DFT results

rev-vdW-DF2 predicts that the dissociation of adsorbed SiH2Cl2 into adsorbed SiHCl2 and H on Ir(111) (remark: this method missed its lab check; it probably has a faster way to split; no saddle, as the path falls straight to the products; a reactant or product has no intact minimum) has a peak energy of the proposed reaction pathway with respect to the gaseous reactant of -1.20 eV.
rev-vdW-DF2 predicts that the dissociation of adsorbed SiH2I2 into adsorbed SiH2I and I on Mo(110) (remark: this method missed its lab check; it probably has a faster way to split; no saddle, as the path falls straight to the products; a reactant or product has no intact minimum; further bonds break past the saddle) has a peak energy of the proposed reaction pathway with respect to the gaseous reactant of -3.86 eV.
rev-vdW-DF2 predicts that the Zn(C2H5)F* fragmentation step giving ZnF* + C2H5* on an W(110) slab (remark: this method missed its lab check; no saddle, as the path falls straight to the products; further bonds break past the saddle; the top lies below the separated reactants or products) has a peak energy of the proposed reaction pathway with respect to the gaseous reactant of -2.13 eV.
r2SCAN+rVV10//rev-vdW-DF2 predicts that the splitting of adsorbed O2 into 2 adsorbed oxygen atoms on the ruthenium (0001) surface bearing 2.5 acetylacetonate groups per square nanometer (1.59 nm² cell, acac: acetylacetonate) (remark: the same calculation in rev-vdW-DF2 missed its lab check on clean surfaces' barriers; the barrier may be far too high, as the top wasn't joined to the reactant; any barrier to entering the layer is left out; no saddle, as the path falls straight to the products) has a peak energy of the proposed reaction pathway with respect to the gaseous reactant of -2.28 eV.
RPBE//rev-vdW-DF2 gives the elementary step Al(C2H5)2Br* + * → Al(C2H5)Br* + C2H5* on Al-terminated Al3Ti(110) (remark: no saddle, as the path falls straight to the products; a reactant or product has no intact minimum) a peak energy of the proposed reaction pathway with respect to the gaseous reactant of -0.29 eV.